{"formula": "Ti2AgIn", "sg": "P4mm", "xc": "LDA", "mean density of states in a window of roughly ±0.4 eV centred on E_F [states/eV per atom]": 0.941}
{"formula": "WMoGeSi3", "sg": "P4mm", "case": "Nb substituting for Mo, 1 in 4", "xc": "LDA", "mean density of states in a window of roughly ±0.4 eV centred on E_F [states/eV per atom]": 0.201}
{"formula": "GeSi3C3Sn", "sg": "P3m1", "case": "under -1.5% of biaxial strain in the (0001) plane (on the ordered crystal's own axes)", "xc": "PBE", "remark": "doubtful", "mean density of states in a window of roughly ±0.4 eV centred on E_F [states/eV per atom]": 0.178}
{"formula": "C15 HfZn₂", "sg": "Fd-3m, No. 227", "xc": "PBEsol", "mean density of states in a window of roughly ±0.4 eV centred on E_F [states/eV per atom]": 0.909}
{"formula": "gray antimony (Sb)", "case": "neutral interstitial C atom, 32-atom supercell", "xc": "PBE", "mean density of states in a window of roughly ±0.4 eV centred on E_F [states/eV per atom]": 0.317}
{"formula": "Mo3Al2C", "sg": "P4132", "case": "Si substituting for C, 1 in 4", "xc": "PBE", "mean density of states in a window of roughly ±0.4 eV centred on E_F [states/eV per atom]": 0.630}
{"formula": "W₂TiSnS₈ (tungsten titanium tin sulfide)", "sg": "C2/m, No. 12", "xc": "LDA", "mean density of states in a window of roughly ±0.4 eV centred on E_F [states/eV per atom]": 0.423}
{"formula": "TiGeSi", "sg": "Imm2, No. 44", "case": "Al-for-Ge substitution, 20% Al-doped", "xc": "WC", "mean density of states in a window of roughly ±0.4 eV centred on E_F [states/eV per atom]": 0.586}
{"formula": "HfNb₃N₄ (hafnium niobium nitride)", "sg": "Pm-3m, No. 221", "xc": "RPBE", "mean density of states in a window of roughly ±0.4 eV centred on E_F [states/eV per atom]": 0.498}
{"formula": "Mg-Al compound MgAl", "sg": "R-3m, No. 166", "case": "Ge-for-Al substitution, 1 of 16 replaced", "xc": "PBE", "mean density of states in a window of roughly ±0.4 eV centred on E_F [states/eV per atom]": 0.434}
{"formula": "In₃AsSb₂", "sg": "P3m1, No. 156", "xc": "PBE", "remark": "doubtful", "mean density of states in a window of roughly ±0.4 eV centred on E_F [states/eV per atom]": 0.053}
{"formula": "Na-Ga compound NaGa₄", "sg": "I4/mmm, No. 139", "case": "neutral Na-site vacancy, 25-atom supercell", "xc": "PBEsol", "mean density of states in a window of roughly ±0.4 eV centred on E_F [states/eV per atom]": 0.261}
{"formula": "LaAlGe", "sg": "I41md", "case": "neutral Ge-on-Al antisite, 30-atom cell", "xc": "PBEsol", "mean density of states in a window of roughly ±0.4 eV centred on E_F [states/eV per atom]": 0.355}
{"formula": "Y-Ga compound YGa₂", "sg": "P6/mmm, No. 191", "case": "Li-for-Ga substitution, 1 of 16 replaced", "xc": "vdW-DF-cx", "mean density of states in a window of roughly ±0.4 eV centred on E_F [states/eV per atom]": 0.427}
{"formula": "orthorhombic FeB₄", "xc": "PBE", "remark": "doubtful", "mean density of states in a window of roughly ±0.4 eV centred on E_F [states/eV per atom]": 0.324}
{"formula": "NbPS", "sg": "Immm", "xc": "PBEsol", "remark": "doubtful", "mean density of states in a window of roughly ±0.4 eV centred on E_F [states/eV per atom]": 0.518}
{"formula": "Hf₂CN", "sg": "P-3m1, No. 164", "case": "neutral Hf-site vacancy, 36-atom supercell", "xc": "BLYP", "mean density of states in a window of roughly ±0.4 eV centred on E_F [states/eV per atom]": 0.283}
{"formula": "full-Heusler LiPd₂Ge", "case": "neutral Ge on the Pd site, 32-atom supercell", "xc": "PBEsol", "mean density of states in a window of roughly ±0.4 eV centred on E_F [states/eV per atom]": 0.366}
{"formula": "CoNi₄Al₃Si₂ (cobalt nickel aluminum silicide)", "sg": "Amm2, No. 38", "xc": "PBEsol", "mean density of states in a window of roughly ±0.4 eV centred on E_F [states/eV per atom]": 0.418, "spin polarization ratio near the Fermi energy [%]": -4.05, "largest local magnetic moment (spin contribution) [Bohr magnetons]": 0.289, "mixing enthalpy with respect to Cmmm CoNi₄Al₅ and Cmmm CoNi₄Si₅ [meV per atom]": -48.45}
{"formula": "Ti₃Co₃GeSi₂", "sg": "P31m, No. 157", "case": "neutral Ge on the Si site, 27-atom supercell", "xc": "rSCAN", "mean density of states in a window of roughly ±0.4 eV centred on E_F [states/eV per atom]": 0.654}
{"formula": "HfPtSe4", "sg": "P-3m1", "case": "Sb substituting for Se (next to 3 Pt), 25% Sb", "xc": "LDA+SOC", "mean density of states in a window of roughly ±0.4 eV centred on E_F [states/eV per atom]": 0.443}
{"formula": "Na-In-Pb compound Na₂InPb", "sg": "P6₃/mmc, No. 194", "xc": "PBE", "mean density of states in a window of roughly ±0.4 eV centred on E_F [states/eV per atom]": 0.453}
{"formula": "4H-BaRuO3", "sg": "P63/mmc", "xc": "PBEsol", "remark": "doubtful", "mean density of states in a window of roughly ±0.4 eV centred on E_F [states/eV per atom]": 0.598}
{"formula": "Si3CGe2", "sg": "I-4m2", "case": "Al substituting for Si (next to 4 Ge), 16.7% Al", "xc": "r²SCAN", "remark": "doubtful", "mean density of states in a window of roughly ±0.4 eV centred on E_F [states/eV per atom]": 0.181}
{"formula": "A15 Nb₃Ge", "xc": "PBEsol", "remark": "doubtful", "mean density of states in a window of roughly ±0.4 eV centred on E_F [states/eV per atom]": 1.038}
{"formula": "HfSeTe", "sg": "P-6m2", "case": "under -0.5% of biaxial strain in the (0001) plane", "xc": "r²SCAN", "mean density of states in a window of roughly ±0.4 eV centred on E_F [states/eV per atom]": 0.286}
{"formula": "TaNb2C3", "sg": "P-3m1", "case": "Ti substituting for Nb, 1 in 8", "xc": "r²SCAN", "mean density of states in a window of roughly ±0.4 eV centred on E_F [states/eV per atom]": 0.333}
{"formula": "CuAl2-type CrSb₂", "case": "(101) face, 4.2-Å-thick slab", "xc": "r²SCAN", "mean density of states in a window of roughly ±0.4 eV centred on E_F [states/eV per atom]": 0.485, "spin polarization ratio near the Fermi energy [%]": 34.07, "largest local magnetic moment (spin contribution) [Bohr magnetons]": 3.901}
{"formula": "Si2CGe", "sg": "P3m1", "xc": "GFN1-xTB (tight binding)", "mean density of states in a window of roughly ±0.4 eV centred on E_F [states/eV per atom]": 0.090}
{"formula": "Ta-Ti-W compound TaTiW₂", "sg": "P2/m, No. 10", "case": "Bi-for-W substitution, 25% Bi-doped", "xc": "PBE", "mean density of states in a window of roughly ±0.4 eV centred on E_F [states/eV per atom]": 0.828}
{"formula": "W₃Mo₅N₈ (tungsten molybdenum nitride)", "sg": "Cm, No. 8", "xc": "r²SCAN", "mean density of states in a window of roughly ±0.4 eV centred on E_F [states/eV per atom]": 0.375}
{"formula": "Ti-Ru-Al compound Ti₂RuAl₃", "sg": "I-4m2, No. 119", "case": "Ge-for-Al substitution (next to 6 Al and 6 Ti), 16.7% Ge-doped", "xc": "PBEsol", "mean density of states in a window of roughly ±0.4 eV centred on E_F [states/eV per atom]": 0.564}